Crystal  Space group  Case  Functional  Remark  Result
AgCu2SbSe4  I-4  -  r2SCAN+rVV10  -  formation energy -0.2 eV/atom
InSn3Te4  P4/mmm  (0 0 1)-oriented surface  r2SCAN+rVV10  -  surface energy 0.3 J/m2
LiAu3Ga  P213  -  r2SCAN meta-GGA  -  density 13.39 g/cm³; energy above competing phases 94 meV/atom; cohesive energy 3.18 eV/atom; states at Fermi level 0.32 per eV per atom
Th3B2N3  Cmmm  neutral V(N), N-rich regime  r2SCAN meta-GGA  -  formation energy 4.1 eV
Y2ZrN3  I4/mmm  neutral V(N)  r2SCAN with the RPA's correction  -  energy of a vacancy of the most electronegative element with the RPA's correction 3.78 eV
ZrSn2F8  C2/m  -  HSE06 hybrid DFT  -  computed least direct gap 5.23 eV
Ba3Au4Sb4  C2/m  (6 0 1)-oriented surface  r2SCAN+rVV10  -  work function 3.7 eV
MnFePd6  P4/mmm  -  r2SCAN meta-GGA  -  volume 15 Å³/atom
ScSn2  I41/amd  -  r2SCAN meta-GGA  -  energy of the cheapest swap of two unlike atoms 2.17 eV
Li3ScBr6  C2  -  r2SCAN+rVV10  -  depth of the self-trapped hole's level 2.09 eV; hole self-trapping energy 0.65 eV; hole hopping barrier 0.187 eV
Cu3Ga3Te4Se2  C2  (6 1 0)-oriented surface  r2SCAN+rVV10  -  surface energy 0.5 J/m2
V2O3  Ibca  (1 1 1)-oriented surface  r2SCAN+U  -  adsorption energy of CO on a metal or metalloid ion -0.73 eV
Mn5Co6Al  P-3m1  elements: metals  r2SCAN meta-GGA  -  energy of the cheapest swap of two unlike atoms -0.38 eV
Sr2Ni9Ga  Cmmm  -  r2SCAN meta-GGA  -  shear modulus 57 GPa; Young's modulus 148 GPa
defect chalcopyrite ZnAl2Te4  -  (1 1 0)-oriented surface  r2SCAN+rVV10  may be polar  surface energy 0.6 J/m2
Sc5SbAs2  Pnma  -  r2SCAN+rVV10  the magnetic order is undecided  magnetic moment 0.0 μB/atom
MgHgCd2S4  Pmn21  -  r2SCAN+rVV10  -  formation energy -0.9 eV/atom
SnGe  F-43m  (210) surface  RPBE  -  surface energy 0.6 J/m2
Dy2Zr2O7  Fd-3m  -  r2SCAN meta-GGA  4f moments left out  magnetic moment 0.0 μB/atom
TlGeF5  C2/c  -  r2SCAN meta-GGA  -  density 5.64 g/cm³; energy above competing phases -21 meV/atom; cohesive energy 3.99 eV/atom
Li2ZnSnS4  Pc  -  G0W0 from r2SCAN  -  computed excess of the least direct gap over the band gap by G0W0, before the exciton 0.00 eV
La2Pd2O5  P42/m  -  HSE06 hybrid DFT  -  magnetic moment 0.0 μB/atom
Nb2Te  P4/nmm  -  r2SCAN+D4  -  density 7.96 g/cm³; energy above competing phases 5 meV/atom; states at Fermi level 0.75 per eV per atom
MgIrO4  Cmmm  (0 1 0)-oriented surface  PET-MAD  -  adsorption energy of whole H2O by a learned potential, which relaxed the structures -0.73 eV
Zr4IrCu  I422  (1 1 2)-oriented surface  r2SCAN meta-GGA  -  surface energy 1.9 J/m2
IrZn4  I4/m  -  GGA-PBEsol  -  volume 14 Å³/atom
Sr2SnO4  Pbam  -  the study of doping limits (r2SCAN, against HSE06's band edges)  -  p-type doping limit above the valence-band top 1.05 eV; n-type doping limit below the conduction-band bottom 0.14 eV
A-site-ordered perovskite LaCu3Fe4O12  -  (1 0 0)-oriented surface  r2SCAN meta-GGA  -  surface energy 1.3 J/m2
NaNi2O4  Pc  -  r2SCAN meta-GGA  -  shear modulus 42 GPa; Young's modulus 110 GPa
ZnBeSi2N4  Pc  -  r2SCAN meta-GGA  -  volume 9 Å³/atom
RbSmSe2  R-3m  -  r2SCAN+rVV10  4f levels left out  computed band gap 2.2 eV
BaCu3Sn4O12  Im-3  -  r2SCAN+U  -  magnetic moment 0.1 μB/atom